DFT results

We ran r2SCAN on Ag3InF6 [R-3c] and found that its electron eff. mass (ab plane) is 0.46 m_0 and its electron effective mass along the c axis is 0.50 m_0. When Mg4P6N12Te [I-43m] is calculated with r2SCAN, the average Bader charge of Mg is 1.71 e, the average Bader charge of P is 3.66 e, the average Bader charge of N is -2.27 e and the average Bader charge of Te is -1.58 e. We ran r2SCAN on Ti2CBi [R-3m] and found that its ε1 at 633 nm is -4.8 and its imaginary part of the dielectric function at 633 nm is 21. We ran r2SCAN+SOC on Ag2PdBr8 [C2/m] and found that its valence-band spin-splitting energy is 0.00 meV, its coefficient α of the SOC-induced valence-band spin splitting is 0.00 eV Å, its conduction-band spin splitting Δc is 0.00 meV and its conduction band spin splitting parameter αc is 0.00 eV Å.